Calculated properties

At the r2SCAN+rVV10 level, CsRbAuCl (space group R3m, no. 160) shows a principal component of the electric field gradient at the cesium site of -2.89 ×10²¹ V/m², a Cs quadrupolar asymmetry parameter ηQ of 0.00, a modulus of the cesium nuclear quadrupole coupling e²Qq/h of 0.240 MHz, a highest Cs NQR frequency of 0.051 MHz, a principal component of the electric field gradient at the rubidium site of 0.56 ×10²¹ V/m² and a Rb quadrupolar asymmetry parameter ηQ of 0.00.
At the DFT-r2SCAN level, LaRhC2 (space group Amm2, no. 38) shows an imaginary part of the interband dielectric function at 0.5 eV of 1.7, an imaginary part of the interband dielectric function at 0.75 eV of 1.9, an imaginary part of the interband dielectric function at 1 eV of 2.7, an imaginary part of the interband dielectric function at 1.25 eV of 6.6, an imaginary part of the interband dielectric function at 1.5 eV of 13 and an imaginary part of the interband dielectric function at 2 eV of 15.
At the r2SCAN+rVV10 shifted to the HSE06 gap level, SrEu2I6 (space group P-31m, no. 162) shows a static refractive index n(0) of 1.83, a clamped-ion dielectric permittivity ε(∞) of 3.36, a refractive index n (λ = 589 nm) of 1.88, a static electronic birefringence of 0.023, a birefringence Δn at 589 nm of 0.030 and an Abbe coefficient of 24.
According to DFT-r2SCAN, Na4MgSi2Se6 (space group C2, no. 5) has a Bader partial charge averaged over Na sites of 0.86 e, a Bader partial charge averaged over Mg sites of 1.68 e, a Bader partial charge averaged over Si sites of 1.69 e and a Bader partial charge averaged over Se sites of -1.42 e.
At the DFT-r2SCAN level, Zr3Cu2Al (space group P4/mmm, no. 123) shows a Drude plasma energy ħΩ_p of 3.26 eV, a square root of the mean-square Fermi velocity of 3.49 ×10⁵ m/s, a product of resistivity and mean free path of 18.7 ×10⁻¹⁶ Ω m², a ħω_p,min of 3.16 eV, a Drude plasma energy (maximum over directions) of 3.46 eV and a product of resistivity and electron mean free path along the most favourable axis of 16.7 ×10⁻¹⁶ Ω m².
At the DFT-r2SCAN level, Cs2BaCeO4 (space group P2/m, no. 10) shows a hole effective mass at 4° from [10−1] of 0.62 m_e, a m*h (∥ [101]) of 6.0 m_e and a hole effective mass along [010] of 25 m_e.
At the DFT-r2SCAN level, ScHf2Ni3 (space group P4/mmm) shows an unscreened Drude plasma frequency ħω_p of 4.81 eV, a minimum unscreened ħω_p over polarizations of 3.05 eV, an energy of the lowest-lying plasmon of 14.11 eV, a solar absorptance αs (opaque) of 43 %, a luminous transmittance T_lum for a 10 nm thin film of 37 % and a hyperbolic window width of 0.00 eV.
According to r2SCAN+U, ZnMn3Nb2O9 (space group P3c1, no. 158) has a principal component of the electric field gradient at the zinc site of 6.18 ×10²¹ V/m², a Zn quadrupolar asymmetry parameter ηQ of 0.00, a modulus of the zinc nuclear quadrupole coupling e²Qq/h of 18.2 MHz and a highest Zn NQR frequency of 5.47 MHz.
According to DFT-r2SCAN, La2Mg4RuAg (space group Amm2, no. 38) has a Drude plasma energy ħΩ_p of 3.06 eV, a square root of the mean-square Fermi velocity of 3.46 ×10⁵ m/s, a product of resistivity and mean free path of 20.0 ×10⁻¹⁶ Ω m², a ħω_p,min of 2.20 eV, a Drude plasma energy (maximum over directions) of 3.82 eV and a product of resistivity and electron mean free path along the most favourable axis of 13.3 ×10⁻¹⁶ Ω m².
According to DFT-r2SCAN, Ca3PtAu3 (space group C2/m, no. 12) has a N_3d(EF) of Ca in states/(eV·Ca atom) of 0.26, a N_5d(EF) of Pt in states/(eV·Pt atom) of 0.17 and a N_5d(EF) of Au in states/(eV·Au atom) of 0.039.
At the DFT-r2SCAN level, Ni3Te4 (space group Fd-3m, no. 227) shows a calculated Eg of 0.00 eV.
According to r2SCAN shifted to the HSE06 gap, RbZn4(BO3)3 (space group P2/c, no. 13) has a photon energy hν at the 1 per micron onset of direct absorption of 5.44 eV, a calculated absorption onset relative to the band gap of 0.68 eV, a photon energy hν at the 10 per micron onset of direct absorption of 6.70 eV, a 589 nm absorption coefficient due to k-conserving transitions of 0.00 per μm and a η_max of an ideal 0.5 μm thick solar cell (direct transitions only) of 0.0 %.